First-principles data

TASK gives interstitial H near the interface of orthorhombic Hf0.5Zr0.5O2(100) on amorphous SiO2 (6.4 Å into the amorphous SiO2 from interface 1, bonded to 1 O at charge +1, bonded to 1 Si at charge -1) (remark: one site in one model; shallow levels aren't counted; its depth differs with its charge) a most stable charge state for EF at the valence band maximum of orthorhombic Hf0.5Zr0.5O2 of 1 e and a lowest-energy charge state with the Fermi level at the conduction-band minimum of orthorhombic Hf0.5Zr0.5O2 of -1 e. r2SCAN meta-GGA predicts that an O vacancy near the interface of orthorhombic Hf0.5Zr0.5O2(100) on amorphous Al2O3 (in the amorphous Al2O3, 0.7 Å away from interface 1) (remark: one site in one model; shallow levels aren't counted; a lower structure may be missing) has a most stable charge state for EF at the valence band maximum of orthorhombic Hf0.5Zr0.5O2 of 2 e and a lowest-energy charge state with the Fermi level at the conduction-band minimum of orthorhombic Hf0.5Zr0.5O2 of 0.00 e.